Simulation summary

crystal; symmetry; system; method; remark; result
YScPd(001) surface; Pnma; 12.5 Å thin film; HSE06; doubtful: it includes the strain energy of another functional's geometry; surface formation energy 1.21 J/m²
Ta5W4Pt; P4/mmm; (110) surface, 4.6 Å film; EAM (force field); -; surface formation energy 2.13 J/m²
MgAgSn; I4/mmm; (110) surface, 6.8 Å film; N12; -; work function φ 3.84 eV
ordered W₀.₅Mo₀.₅Se₁.₅Te₀.₅; Pmm2; neutral W antisite on the Mo site (site 1 of 2), supercell of 24 atoms; TASK; -; "calculated max. energy gap near EF 0.778 eV; calculated HOMO-LUMO energy gap ΔEHL 0.778 eV"